Calculated properties

Q: What does GW (G0W0 from r2SCAN) give for SrMn(PO4)2 (C2/m, monoclinic)?
A: The calculated band gap is 3.82 eV.

Q: What does DFT-r2SCAN give for TlCuPSe3 (P2_1/c, monoclinic)?
A: The calculated band gap is 1.92 eV.

Q: What does DFT-HSE06 give for Rb3TlU2Te6 (C2/m)?
A: The calculated band gap is 1.17 eV.

Task: estimate the DFT-HSE06 result for Ag2SbTeS4 (C2/c).
Answer: calculated band gap 0.00 eV

Q: What does r2SCAN+rVV10 give for Ba2Sr3LaTe6 (C2/m, monoclinic)?
A: The calculated band gap is 0.00 eV.

Task: estimate the DFT-r2SCAN result for Ba2MgPt4Sb3 (P-4m2).
Answer: calculated band gap 0.00 eV

Task: estimate the GW (G0W0 from r2SCAN) result for RbNaTiO3 (C2/c, monoclinic).
Answer: calculated band gap 6.31 eV

Q: What does DFT-HSE06 give for FeHf5Te3 (Pnma)?
A: The calculated band gap is 0.00 eV.

Task: estimate the GW (G0W0 from r2SCAN) result for Tl2Sr(SeO4)2 (R-3m).
Answer: calculated band gap 6.43 eV

Task: estimate the DFT-HSE06 result for Ag2CuPSe4 (I-4, tetragonal).
Answer: calculated band gap 1.28 eV

Q: What does DFT-HSE06 give for NaPaOS2 (Cmcm, orthorhombic)?
A: The calculated band gap is 1.94 eV.

Q: What does DFT-HSE06 give for Fr2Mn3S4 (Ibam)?
A: The calculated band gap is 3.45 eV.